amorphous In-Zn oxide (In:Zn = 1:1), In atom (neighbours O at 2.12, 2.15, 2.16, 2.18 and 2.23 Å; nearest metal Zn at 3.01 Å; 4.53 Å from the defect) at an O vacancy holding one H (charge 0; as H on metal; the missing O was bonded to 1 In and 2 Zn; nearest metals Zn at 1.6 Å, In at 2.1 Å, Zn at 2.3 Å, In at 2.9 Å and Zn at 3.4 Å) / DFT (r2SCAN) (remark: not checked against measurements; a learned potential made the glass; this method's Ga and In couplings were 30 to 70% too small in two measured radicals; the isotropic part lacks core polarization; this form is never the stable one in HSE06) / isotropic hyperfine parameter a for In-115: 87.6 MHz / ¹¹⁵In HFCC (smallest-magnitude principal component): 82.3 MHz / intermediate-magnitude principal value of the ¹¹⁵In hyperfine tensor: 82.7 MHz / principal ¹¹⁵In hyperfine coupling constant of greatest magnitude: 97.8 MHz
SiO2(101) (α-cristobalite, 4.9 single silanols/nm²), reaction Zn-O-H* + Ti(OMe)4 → Zn-O-Ti(OMe)3* + MeOH (next cycle's ligand exchange; following O-H* + ZnMe2 → O-ZnMe* + CH4 and then O-ZnMe* + H2O → O-Zn(OH)* + CH4; the grafted Zn is bonded to one O and one OH of the surface), 1.63 nm² cell / HSE06-D3(BJ)//r2SCAN+rVV10 / theoretical thin-slab E_g including surface states prior to reaction: 6.74 eV / vacuum-aligned highest occupied eigenvalue of the initial slab: -8.38 eV / slab ε_LUMO referenced to the vacuum level (before reaction): -1.64 eV / theoretical thin-slab band gap including surface states at the transition state: 5.06 eV / theoretical electronic gap of the thin slab model with its surface states following the reaction and release of any volatile product: 5.85 eV / highest occupied level of the slab relative to the vacuum level after the reaction and removal of any gaseous product: -7.50 eV
amorphous Ga-Zn-O with Ga:Zn = 1:1, Zn atom (bonded to 3 O and 1 H; to 4 O without the defect; 1.75 Å from the defect) at interstitial H (charge -1; as H on metal; nearest metals Ga at 1.6 Å, Zn at 1.7 Å, Zn at 2.7 Å, Ga at 2.7 Å and Ga at 3.2 Å) / HSE06 on r2SCAN geometries (remark: such values missed their lab check; a learned potential made the glass; usually not the lowest form at this charge; includes a lasting rearrangement of the glass) / ⁶⁷Zn NQCC (C_Q): 33.6 MHz
alpha-Al2O3 [R-3c], Hg on Al's site, charge +2, spin 1/2, about C1 symmetry, nucleus: O with 3 Al at 1.93 to 2.11 Å and 1 Hg at 2.05 Å, 2.68 Å from the atom with the most spin / PBEsol on HSE06 geometries / ¹⁷O isotropic hyperfine coupling constant: -8.16 MHz / uniaxial hyperfine constant b of the oxygen-17 nucleus (A∥ = a + 2b): -7.90 MHz / e²qQ/h for ¹⁷O: -8.22 MHz / Voronoi atomic spin population ρ: 0.044 electrons
B_Ta substitutional defect in amorphous Ru37Ta37N26, mean over sites / PBEsol on r2SCAN geometries (remark: not checked against measurements; a learned potential made the glass; only 1 site gave a value; sites were chosen for an easy hop of the host's atom) / migration barrier into a neighboring Ta vacancy: 0.50 eV
amorphous In-Ga-Zn-O (In:Ga:Zn = 5:1:6), Zn atom (bonded to 4 O; 3.65 Å from the defect) at an O vacancy holding one H (charge -1; as H on metal; the missing O was bonded to 2 In and 1 Ga; nearest metals Ga at 1.6 Å, In at 1.7 Å, In at 2.4 Å, Zn at 3.3 Å and Zn at 3.7 Å) / LAK on r2SCAN geometries (remark: such values missed their lab check; a learned potential made the glass; it may ionize in a larger cell; metals trap two of the electrons, and in HSE06 such forms are almost never as stable as charge +1) / ⁶⁷Zn NQCC (C_Q): 18.7 MHz
gaseous SiF(OH)3, name: fluorotrihydroxysilane / binary-encounter-Bethe (BEB) theory on Hartree-Fock orbitals with an ωB97M-V threshold (remark: this method missed its lab check) / maximum total ionisation cross section by electron impact: 8.08 Å²
gas-phase ligand exchange between Co(CH2CHCH2)(CO)3 and SiH2I2 to form CoI(CO)3 and SiH2ICH2CHCH2 / r2SCAN-D4//ωB97X-D3(BJ) (remark: not checked against measurements) / ΔH‡(298 K) relative to separated reactants on the triplet surface: 172.2 kJ mol⁻¹
AlN(0001), with three F for every four top Al atoms, surface Al atom (bonded to F and 3 N; 1.7 Å below the adsorbate-free surface's top heavy atom; one of 2 alike) beside intact adsorbed ZrCl4, coverage 1.00 per nm² / HSE06 ΔSCF on r2SCAN+rVV10 geometries (remark: its lab check passed, but had no case like this; the slab has an unscreened polarization field; the slab's own field lowers the top's lines by roughly 0.55 eV against the substrate's; a bond of the surface opens) / Al 2p3/2 CLS relative to the substrate component: -0.31 eV
reactant complex (RC) for the ligand-exchange reaction HfHF3 + AlH3 → HfH2F2 + AlH2F in the gas phase, singlet / ωB97X-D3(BJ) / entropy with respect to the infinitely separated reactants (298 K, 1 bar): -154.3 J/(mol K) / hafnium–aluminum interatomic distance for the additional bond joining the reactants: 2.66 Å / Mayer bond order of the extra hafnium–aluminum bond connecting the two reactant fragments: 0.51 / hafnium–hydrogen interatomic distance for the additional bond joining the reactants: 2.15 Å / Mayer bond order of the extra hafnium–hydrogen bond connecting the two reactant fragments: 0.31 / hydrogen–aluminum interatomic distance for the additional bond joining the reactants: 1.66 Å
an O vacancy with added N near the interface of amorphous HfO2 on amorphous In2O3, 0.0 Å into the amorphous HfO2 from interface 1 / hybrid DFT (HSE06) (remark: one site in one model; the defect moves or rebonds away from this site) / intrinsic atomic orbital (IAO) partial charge of N in charge state +4: 0.08 e
Ge-I, bismuth-silicon pair (Bi_Ge–Si_Ge), at the measured lattice, charge +1, atom: Si with 3 Ge at 2.39 Å and 1 Bi at 2.64 Å, part of the defect / DFT (r2SCAN) / ground-state partial charge on silicon from Bader analysis: 0.28 e
bcc Mo Σ3(111)[1-10] symmetric tilt grain boundary with interstitial O, one O atom per 0.17 nm² of boundary, pulled along its normal at 0 K with the lateral lattice held, 30-site bicrystal 4.5 Å across at its narrowest with boundaries 14 Å apart, strain counted from the clean bicrystal's length / DFT (r2SCAN) (remark: not fully relaxed) / radius of the largest empty sphere between nuclei at 18% strain: 2.6 Å / maximum transverse slip between neighbouring atoms at 18% strain: 1.7 Å
glassy InGaZnO4, O atom (bonded to 3 Ga; 2.86 Å from the defect) at interstitial H (charge +1; as a hydroxyl; nearest metals Ga at 2.5 Å, Ga at 2.5 Å, In at 2.8 Å, In at 2.8 Å and Ga at 3.2 Å) / HSE06 on r2SCAN geometries (remark: such values missed their lab check; a learned potential made the glass; includes a lasting rearrangement of the glass) / nuclear quadrupole coupling constant C_Q of ¹⁷O: 5.23 MHz
AlHF2 adsorbed on Al-terminated Ni2Al3(10-11) / rev-vdW-DF2 (remark: this method missed its lab check) / chemisorption or physisorption energy (negative if bound): -2.34 eV / formation energy with Al(s), HF(g) and H2(g) as reference states: -4.54 eV
zinc-blende GaAs [F-43m], O on As's site next to a vacancy of As, net spin 0 μB at charge +2 and 1 μB at charge +1, in a metastable form at charge +2 / r2SCAN + one-dimensional multiphonon theory with HSE06 coupling (remark: one charge is never the lowest (negative U); one vibration describes it poorly; such values missed their lab check badly, and real capture can be far faster) / direct non-radiative multiphonon capture cross-section for holes at 300 K, defect initially in charge state +1: 9e-17 cm²